First-principles data

| Crystal | Symmetry | measured | Theory | Result |
|---|---|---|---|---|
| pyrite-type nickel disulphide | No. 205 | bulk modulus 109 GPa (vaesite, isothermal, linear P-V fit to 4 GPa, static compression) | optB88-vdW | compression modulus 97 GPa |
| monoclinic potassium lead chloride | No. 14 | shear modulus 11.1 GPa (G55, approximate), Young's modulus 27 GPa (E3, approximate) | RPBE | isotropic modulus of rigidity 4.19 GPa; effective isotropic Young modulus Y 10.7 GPa; Poisson's ratio of a randomly oriented polycrystal 0.277; single-crystal elastic constant C11 6.7 GPa; single-crystal elastic constant C12 4.5 GPa; single-crystal elastic constant C13 6.9 GPa |